DFT results

* the gas-phase protolysis In(CH3)2I + HI → In(CH3)I2 + CH4: r²SCAN-D4//ωB97X-D3(BJ) (remark: the same calculation in ωB97M-V missed its lab check on activation energies) singlet TS enthalpy relative to isolated reactants (T = 298 K) 14.5 kJ mol⁻¹
* reaction SiH3CH3* → SiH2CH3* + H* on Si-terminated CoSi2(111) precovered with 2.7 Me-amd per nm², 1.49 nm² cell, Me-amd: N,N'-dimethylacetamidinate: rev-vdW-DF2 (remark: this method missed its lab check on clean surfaces' barriers; the layer has a lower arrangement that the search missed; counts from the reactant's rearranged layer; the top may be too high, as its layer is in a higher form than the reactant's; the clean surface's cell may differ in width; it binds differently on the clean surface) ΔETS relative to the clean surface (gas-phase reference for both) 0.31 eV
* amorphous In-Zn oxide (In:Zn = 1:1), In atom (bonded to 5 O; 2.59 Å from the defect) at interstitial H (charge -1; as a hydroxyl; nearest metals Zn at 2.5 Å, In at 2.6 Å, In at 2.8 Å, Zn at 2.8 Å and In at 3.5 Å): DFT-r2SCAN (remark: such values missed their lab check, which had only other elements; a learned potential made the glass; it may ionize in a larger cell; metals trap two of the electrons, and in HSE06 such forms are almost never as stable as charge +1; includes a lasting rearrangement of the glass; the sign means little, as η is near 1) indium-115 quadrupolar coupling C_Q 204 MHz, quadrupole asymmetry parameter η 0.90
* RuO2 [P4_2/mnm, No. 136], nitrogen trapped by the oxygen vacancy: DFT-r2SCAN (remark: not checked against measurements; run without spin, though r2SCAN would give the crystal moments) base-10 logarithm of the number of vacancies per host atom needed to bind half of the nitrogen atoms at 100 °C -73.1, base-10 logarithm of the number of vacancies per host atom needed to bind half of the nitrogen atoms at 400 °C -40.3, base-10 logarithm of the number of vacancies per host atom needed to bind half of the nitrogen atoms at 800 °C -25.2
* low quartz (SiO2), vacancy–S complex (VO–SO), charge +1, spin 1/2, about C1 symmetry, nucleus: O with 2 Si at 1.61 to 1.62 Å, 3.19 Å from the atom with the most spin: r²SCAN on HSE06 geometries (remark: this charge is never the stable one) ¹⁷O quadrupolar coupling constant CQ -5.21 MHz, site spin magnetisation (Voronoi-cell integration) 0.026 electrons
* zinc-blende Si0.5Ge0.5, Tc-on-Si substitution (TcSi), an ordered alloy, charge 0, spin 1/2, about D2d symmetry, nucleus: Si with 4 Ge at 2.40 to 2.41 Å, 3.93 Å from the atom with the most spin, mean of 8 alike: PBEsol on HSE06 geometries (remark: another electronic state than HSE06's; not a gapped ground state in this method; the isotropic part lacks core polarization) ²⁹Si isotropic hyperfine coupling constant -0.46 MHz, anisotropic part b of the silicon-29 hyperfine interaction (where A∥ = a + 2b) -0.16 MHz
* an Al vacancy near the interface of pseudomorphic Al0.25Ga0.75N on GaN(0001), 1.6 Å into the Al0.25Ga0.75N from interface 1, the Ga face, (0001), of GaN against Al0.25Ga0.75N, at a site bonded to 4 N, Fermi level at the VBM of GaN, against fcc Al: DFT-HSE06 (remark: one site in one model; a hybrid's energy for a metal is a doubtful reference; not checked against measurements) ΔHf (q = 0) 9.70 eV, ΔHf (q = -1) 11.13 eV, ΔHf (q = -2) 12.92 eV, ΔHf (q = -3) 15.04 eV
* ordered Ga0.875Al0.125As [F-43m, No. 216], Ba-on-Al substitution (BaAl), atomically ordered alloy: DFT-r2SCAN QTAIM charge of the Ba atom with the defect in the +1 charge state 1.27 e, QTAIM charge of the Ba atom with the defect in the -1 charge state 1.27 e
* reaction Al(N(CH3)2)F2* → Al(N(CH3)2)F* + F* on Al-terminated D023-ZrAl3(110): RPBE//rev-vdW-DF2 forward activation barrier from the adsorbed reactant 0.41 eV, energy of the activated complex relative to the reactant in the gas phase -1.27 eV
* PdSi [Pnma], free-standing 0.17 nm thick (010) film, 1 atomic layer, 300 K, current along [001]: PBEsol on rescaled r²SCAN geometries (remark: not checked against measurements; as cut, the layer is separate chains rather than a bonded sheet; partly reconstructed from the ideal cut) width-normalized ballistic conductance at ΔEF = -0.2 eV 2.74 G₀/nm, width-normalized ballistic conductance at ΔEF = -0.1 eV 2.59 G₀/nm, width-normalized ballistic conductance at ΔEF = +0.1 eV 1.41 G₀/nm, width-normalized ballistic conductance at ΔEF = +0.2 eV 0.896 G₀/nm
* an extra Co atom in densified amorphous SiO2, charge +1, mean over cells' lowest sites: DFT-r2SCAN (remark: the glass is a bond-switching model) Bader charge on the Co atom 0.83 e, net spin moment 2 Bohr magnetons
* Ru_Ni substitution at the CSL Σ5 (210)[001] symmetric tilt boundary in CaF2-structured NiSi2, Ni substitutional site, 1.9 Å off the boundary plane, 1 solute/1.30 nm²: DFT-r2SCAN (remark: not checked against measurements) impurity segregation energy with respect to a substitutional lattice site in bulk NiSi2 (negative if bound) 0.10 eV